Calculated properties

We ran LAK on r²SCAN geometries on AlN:Si (P63mc, [Si] = 3.0×10²¹ cm⁻³, 6.25% of Al sites) (periodically repeated neutral impurity with 3m point symmetry, at the pure host's r2SCAN lattice constants, SOC not included) (remark: not checked against measurements; another form is close in energy, and other methods may prefer it; its carriers are neither clearly free nor bound; the conduction band edge is ill-defined) and found that its E(lowest split CBM level, doped) − E_CBM(undoped) is -0.848 eV, its unfolded spectral weight of the lowest component of the split conduction band minimum is 35 %, its dopant-induced shift of the second-lowest CBM sublevel is 0.130 eV and its spectral weight of the second-lowest level of the split conduction band edge is 59 %.
We ran HSE06 on Pt on Hf's site in HfSiO4 (I41/amd) and found that its ZPL energy for hole capture by the -2 charge state is 3.98 eV, its reorganisation energy λ for hole capture by a centre of charge -2 is 1.18 eV, its mean energy of the phonons coupled to hole capture by a centre of charge -2 is 62 meV, its classical NMP hole-capture barrier (initial charge state -2) is 1.65 eV, its vertical emission energy for radiative hole capture by the -2 state is 2.79 eV and its emission bandwidth at room temperature for hole capture by a center of charge -2 is 0.70 eV.
We ran r²SCAN ΔSCF on r²SCAN+rVV10 geometries on a C atom (in C13H17HfO; bonded to 3 H and C; 3.0 Å above the adsorbate-free surface's top heavy atom) of reacted Hf(MeCp)2Me(OMe) (split into C13H17HfO (on Mo and O) and CH3 (on Mo)) on Mo(110), with half a layer of O in threefold hollows (2×1) (coverage 0.55 per nm²) (remark: not checked against measurements; other products may be lower) and found that its core-level C 1s binding-energy shift (relative to C bonded to 3 H and C in gaseous Hf(MeCp)2Me(OMe), after adding the adsorbate-free surface's work function) is -0.28 eV, its initial-state part of the C 1s shift (relative to C bonded to 3 H and C in gaseous Hf(MeCp)2Me(OMe), after adding the adsorbate-free surface's work function) is 1.15 eV and its final-state (screening) part of the C 1s shift (relative to C bonded to 3 H and C in gaseous Hf(MeCp)2Me(OMe), after adding the adsorbate-free surface's work function) is -1.43 eV.
We ran r²SCAN+rVV10 on CH4/fluorinated anatase-TiO2(001), 4.7 nm⁻² terminal F (molecular adsorption, coverage 0.78 nm⁻²) (remark: the real surface's reconstruction is left out) and found that its surface deformation energy is 0.00 eV, its adsorbate preparation energy is 0.00 eV, its adsorbate-slab interaction energy, excluding deformation energies is -0.17 eV, its nonlocal dispersion component of E_ads is -0.10 eV, its zero-point vibrational energy difference upon adsorption is 0.02 eV and its highest normal-mode wavenumber of the adsorbate in the harmonic approximation is 3147 cm^-1.
We ran optB88-vdW on rev-vdW-DF2 geometries on an ordered monolayer of the amine C18H39N (R-NH2 → RNH2*, R = octadecyl) on bare β-Mo2N(001) (remark: not checked against measurements; r2SCAN+rVV10's magnetism here may be an artefact; the uncoated surface has a lower, rebuilt form; a small difference, which magnifies errors) and found that its reaction energy ΔEr per molecule inserted into the monolayer (from 3.69 to 5.54 molecules/nm², negative if downhill) is -2.7 eV.
We ran PBEsol ΔSCF on r²SCAN geometries on Pb on Mg's site in MgO (Fm-3m) (charge +2, atom: Mg with 6 O at 2.04 to 2.17 Å, 3.1 Å from the defect) (remark: such values missed their lab check, which had only other elements; the frozen core may make Mg's shifts 10 to 20% too large) and found that its Mg 2p core-level binding energy shift from the defect-free crystal is 0.87 eV.
When the gas-phase dissociative ionization e⁻ + HiPr-fmd → (CH3)2CHNCHNH + iPr⁺ + 2 e⁻ (parent molecule: N,N'-diisopropylformamidine) is calculated with CCSD(T)//ωB97X-D3(BJ), the thermodynamic threshold energy at 0 K is 10.88 eV.
When a surface Hf atom (bonded to 4 F and 4 O; 2.3 Å below the adsorbate-free surface's top heavy atom) beside intact adsorbed AlMe2Cl on HfO2(-111) (monoclinic, fluorinated, F coverage 18.3 nm⁻²) (adsorbate coverage of 0.76 per nm²) is calculated with r²SCAN on r²SCAN+rVV10 geometries (remark: the surface is metastable, as it has a lower form; a bond of the surface opens; less sure, as electrons probably drifted into a level that the hole pulls down), the Hf Bader charge (core-hole state, incl. hole charge) is 2.84 e.
We ran r²SCAN+rVV10//rev-vdW-DF2 on the reaction AlH(CH3)2* → AlH(CH3)* + CH3* on Al-terminated θ-CuAl2(001) precovered with 2.2 hfac per nm² (1.83 nm² cell, hfac: hexafluoroacetylacetonate) (remark: this method puts whole depositions too far uphill; the layer rearranges into a lower form than its reference; the surface itself rearranges; the search may have missed a lower arrangement of the layer) and found that its reaction energy at infinite separation of the adsorbed species is -0.07 eV.
When anatase TiO2 with 1 Pb for Ti and 2 Ta for Ti in 16 formula units (lowest arrangement found, stress-free, space group P1, the ideal anatase cell's axes a ≤ b) is calculated with PBEsol on r²SCAN+rVV10 geometries (remark: not checked against measurements), the average BEC of Ti along a is 6.14 e, the average Born effective charge of Ti along the b axis is 6.20 e, the mean Born effective charge Z*cc of Ti is 5.27 e, the average BEC of Ta along a is 7.13 e, the average Born effective charge of Ta along the b axis is 7.63 e and the mean Born effective charge Z*cc of Ta is 6.76 e.
When the band of the wag of NH2 bonded to Si (one mode per cell) at the reacting site after the step N-H* + SiMe3(NMe2) → N-SiMe3* + HNMe2 on β-phase Si3N4 (10-10) surface with areal densities of 4.5 NH2/nm² and 4.5 NH/nm² (lateral cell size 1.3 nm²) is calculated with PBEsol (remark: not checked against measurements; the product may have lower forms; less sure, as it couples to atoms that were held; rough, from few k-points), the in-plane IR intensity per cell (x + y) is 610 km/mol.
When the reaction Rh(EtCp)(chd)* → Rh(cyclo[CH2CHCHCHCHCH])(EtCp)* + H* on Rh(211) precovered with 7.9 O per nm² (1.78 nm² cell, chd: 1,3-cyclohexadiene) is calculated with rev-vdW-DF2 (remark: this method missed its lab check on clean surfaces' barriers; the layer rearranges into a higher form than its reference, and a lower one may exist), the transition-state energy relative to the gas-phase reactant is -0.21 eV and the ETS(covered) − ETS(clean), both relative to the gas phase is 2.87 eV.
When an O atom (bonded to 3 Ga; 3.32 Å from the defect) at an O vacancy (charge 0; the missing O was bonded to 1 Ga and 3 Zn; nearest metals Zn at 1.7 Å, Zn at 1.8 Å, Zn at 1.9 Å, Ga at 3.0 Å and Zn at 3.2 Å) in amorphous ternary oxide containing gallium and zinc in a mole ratio of 1 to 2 is calculated with r2SCAN (remark: not checked against measurements; a learned potential made the glass; includes a lasting rearrangement of the glass; with the core hole its sign may differ), the initial-state ΔBE(O 1s) vs. the O mean in the defect-free film is 0.97 eV and the initial-state oxygen 1s core-electron binding energy minus that of the same atom without the defect is 0.06 eV.
We ran HSE06-D3//r²SCAN+rVV10 on OH on fluorinated α-Al2O3(1-102) (8.2 terminal and 8.2 bridging F per nm²) (molecular adsorption, coverage 0.82 nm⁻²) (remark: not checked against measurements; the gap nearly closes, so it's sensitive to the cell and method; the surface is metastable, as it has a lower form; a bond of the surface opens) and found that its binding energy to the surface (negative if bound) is -1.18 eV.
We ran PBEsol on a sulfur atom occupying an oxygen lattice site (S_{O}) in corundum-type gallium oxide (neutral charge state) and found that its distance between S and its 2 nearest Ga neighbours is 2.17 Å, its S–Ga bond-stretching force constant (2 nearest Ga neighbours) is 11.8 eV/Å², its distance from S to each of its 3rd to 4th closest Ga neighbors is 2.26 Å and its k_stretch(S–Ga) for the 3rd–4th nearest Ga is 7.7 eV/Å².
When As on Si's site next to Pt on Si's site in diamond cubic Si (Fd-3m) (in its lowest form at each charge) is calculated with HSE06, the change in charged-state formation energy at EF = VBM, q = +1, hydrostatic ΔV/V = -1.5% is 1 meV, the change in charged-state formation energy at EF = VBM, q = +1, hydrostatic ΔV/V = +1.5% is -1 meV, the formation energy shift for q = +1 at EF = EV under -2% in-plane biaxial strain on (001), energetically preferred orientation is -3 meV, the formation energy shift for q = +1 at EF = EV under +2% in-plane biaxial strain on (001), energetically preferred orientation is 96 meV, the change in defect formation energy at -1% strain under uniaxial stress along [110] for charge state +1, most favorable orientation, Fermi level at the VBM is 6 meV and the change in defect formation energy at +1% strain under uniaxial stress along [110] for charge state +1, most favorable orientation, Fermi level at the VBM is -37 meV.
We ran r2SCAN on Be-doped wurtzite ZnO with Be on 8.33% of cation sites ((0001) thin film, in-plane biaxial strain -3%, one Zn44Be4O48 quasirandom supercell, homogeneous ferroelectric switching along the path through the planar h-BN-like configuration) (remark: not checked against measurements) and found that its polarization switching barrier is 343.7 meV per formula unit, its E_reversed − E_initial (dopants fixed in place) is 0.1 meV per formula unit and its spontaneous polarization Ps (half the switched charge along c) is 100.4 μC cm⁻².
We ran r²SCAN+rVV10 on the band of the C-C stretch of CH3 bonded to C (the lower in wavenumber of 2 such; one mode per cell) at the reacting site after the step O-HfCl3* + iPrOH → O-HfCl2(OiPr)* + HCl (earlier: HfCl4 binds at O-H and loses Cl as HCl) on Q³ α-cristobalite SiO2(101) surface (4.9 SiOH nm⁻²) (lateral cell size 1.6 nm²) (remark: such values missed their lab check in r2SCAN+rVV10; the product may have lower forms) and found that its wave number (harmonic) is 868 cm^-1 and its harmonic wavenumber after deuteration (H → D) is 733 cm^-1.
When the reaction Zr(CH3)2Cp2* → Zr(cyclo[CCHCHCHCH])(CH3)2(Cp)* + H* on Si-terminated ZrSi2(021) (axes c < a < b) is calculated with r²SCAN+rVV10//rev-vdW-DF2 (remark: the same calculation in rev-vdW-DF2 missed its lab check; a lower path, on which other bonds change too, may exist), the forward activation barrier from the adsorbed reactant is 1.24 eV and the transition-state energy relative to the gas-phase reactant is -0.18 eV.
We ran r2SCAN on the 13 O atoms (those within 4 Å of the defect) at an O vacancy (charge 0; the missing O was bonded to 1 In and 3 Zn; nearest metals Zn at 1.5 Å, Zn at 2.0 Å, Zn at 2.4 Å, In at 2.5 Å and Zn at 3.1 Å) in amorphous In-Zn oxide (In:Zn = 1:5) (remark: not checked against measurements; a learned potential made the glass) and found that its average O 1s XPS binding-energy shift (initial-state approximation, referenced to the same atoms without the defect) is 0.07 eV.
When the etch step (*Ge)GeHF2 → *GeF + GeHF(g) (GeHF leaving) on Ge(111):H (1 H per top Ge) (periodic slab with a lateral area of 1.25 nm²) is calculated with r²SCAN+rVV10 (remark: the saddle covers only part of the step), the ZPE correction to Ea is -0.05 eV.
We ran optB88-vdW on rev-vdW-DF2 geometries on an ordered monolayer of the amine C4H11N (R-NH2 → RNH2*, R = butyl) on bare (100)-oriented TiC surface (4.29 molecules/nm², 2 per cell) (remark: not checked against measurements; noisy by about 0.05 eV) and found that its substrate work function before coating is 4.70 eV.
We ran r²SCAN-D4/SMD//B3LYP-D4 on silicon nitride Si-N scission by HF2⁻ with NH4⁺ (aqueous, cluster model SiH(OH)2-NHSiH3) (associative route in 1 M pre-associated etchant with 3 extra explicit solvent waters) (remark: this method missed its lab check; the change with temperature is unreliable; ωB97M-V's Si-N barriers are far below those from measured etch rates) and found that its log10 of the Eyring rate constant per bond (s⁻¹) at 80 °C and 1 M preassociated etchant is 5.7.
When the elementary step MoOCl4* → MoCl4* + O* on the Si termination of tetragonal MoSi2(112) at 5.6 nm⁻² I precoverage (simulation cell of 1.24 nm² in the surface plane) is calculated with harmonic transition-state theory on r²SCAN+rVV10//rev-vdW-DF2 (remark: the same calculation in rev-vdW-DF2 missed its lab check on clean surfaces' barriers; the surface itself rearranges; the layer rearranges into a higher form than its reference, and a lower one may exist; the barrier may be too high, as the path starts above the reactants' lowest state; the search may have missed a lower arrangement of the layer; may be too fast, as any rise to the separated fragments isn't counted), the log10 of the forward rate constant in s⁻¹ at 200 °C is -7.2, the log10 of the forward rate constant in s⁻¹ at 300 °C is -3.8 and the log10 of the forward rate constant in s⁻¹ at 400 °C is -1.4.